[r²SCAN+rVV10] a-Te35Sb34Ge31 (remark: a learned potential made the glass): density = 5.77 g/cm³
[r²SCAN+rVV10] a-Sn0.8In0.2O1.9 (remark: a learned potential made the glass; this method failed its lab check; its conductivities tend to be low): Allen-Feldman thermal conductivity at 300 K = 0.787 W/(m K), thermal diffusivity at 300 K = 0.324 mm²/s
[DFT (r2SCAN)] Fe74B18P8 amorphous alloy (remark: a learned potential made the glass): density = 7.115 g/cm³, mean coordination = 12.005, mean bond length = 2.471 Å, formation energy = -0.044 eV/atom
[hybrid DFT (HSE06)] a-Al0.5N0.5, N-site vacancy, mean over sites (remark: this method missed its lab check in oxides; a learned potential made the glass; only 3 of 6 sites gave a value): vertical level above valence band (charge +1 to 0) = 3.58 eV, vertical level below conduction band (charge +1 to 0) = 0.02 eV, vertical level above valence band (charge -1 to 0) = 1.87 eV, vertical level below conduction band (charge -1 to 0) = 1.61 eV
[r²SCAN with HSE06's shift] a-ZnO-Ga2O3-ZrO2 (19.8 mol% ZrO2 and 16.3 mol% Ga2O3, balance ZnO) (remark: a learned potential made the glass): refractive index at 633 nm = 1.997
[r²SCAN+rVV10] a-Al2O3-ZnO-SiO2 (39.9 mol% Al2O3 and 8.4 mol% SiO2, balance ZnO) (remark: a learned potential made the glass; this method failed its lab check; its conductivities tend to be low): Allen-Feldman thermal conductivity at 300 K = 0.976 W/(m K), thermal diffusivity at 300 K = 0.395 mm²/s
[r²SCAN+rVV10] amorphous B46H29C15N10 at 1.851 g/cm³ (remark: a learned potential made the glass; this method failed its lab check; its conductivities tend to be low): Allen-Feldman thermal conductivity (100 K) = 0.344 W/(m K), Allen-Feldman thermal conductivity (150 K) = 0.550 W/(m K), Allen-Feldman thermal conductivity (200 K) = 0.733 W/(m K), Allen-Feldman thermal conductivity (250 K) = 0.886 W/(m K), Allen-Feldman thermal conductivity (400 K) = 1.19 W/(m K), Allen-Feldman thermal conductivity (500 K) = 1.31 W/(m K)
[r²SCAN+rVV10] a-Se37S29Ge18In16 (remark: a learned potential made the glass): density = 4.179 g/cm³, Young's modulus = 22.427 GPa, mean coordination = 2.970, mean bond length = 2.462 Å, formation energy = -0.351 eV/atom
[DFT (r2SCAN)] amorphous W50B40N10 (remark: a learned potential made the glass; not converged): thermopower at 300 K = -5.2 μV/K
[hybrid DFT (HSE06)] amorphous Si2N2O, H on N's site, mean over sites (remark: this method failed its lab check in oxides; a learned potential made the glass): transition level above valence band (+2/0) = 1.51 eV, transition level below conduction band (+2/0) = 3.18 eV
[r²SCAN+rVV10] a-Se61As22Te17 (remark: a learned potential made the glass; this method failed its lab check; its conductivities tend to be low): Allen-Feldman thermal conductivity at 300 K = 0.139 W/(m K), thermal diffusivity at 300 K = 0.107 mm²/s
[r²SCAN+rVV10] a-Te52Sb34P14 (remark: a learned potential made the glass; this method failed its lab check; its conductivities tend to be low): Allen-Feldman thermal conductivity (600 K) = 0.166 W/(m K)